First-principles data

Compound; Symmetry; Method; Result
Al4 Nb1 Ti3; #5; BEEF-vdW; atomic volume 16.5 Å³ per atom
Ag1 In1 Sr1 Zn2; #44; OFR2; density of states within about 0.2 eV of the Fermi energy 0.518 states/eV per atom